Computed values

Q: What does HSE06 on r2SCAN geometries give for a Ga atom (bonded to 5 O; 3.00 Å from the defect) at interstitial H (charge -1; as H on metal; nearest metals Ga at 1.7 Å, Zn at 1.7 Å, Ga at 3.0 Å, Ga at 3.1 Å and Ga at 3.2 Å) in amorphous gallium zinc oxide with an atomic Ga:Zn ratio of 5:1 (remark: such values missed their lab check; a learned potential made the glass; usually not the lowest form at this charge; includes a lasting rearrangement of the glass)?
A: The nuclear quadrupole coupling constant C_Q of ⁷¹Ga is -18.4 MHz.